DFT results

compound  symmetry  functional  remark  mixing enthalpy with respect to I-4 CdBiGaS₄ and I-4 CdSbGaS₄ [meV/atom]
monoclinic Cd₂BiSbGa₂S₈  C2  r2SCANh  doubtful: it includes the strain energy of another functional's geometry  0.390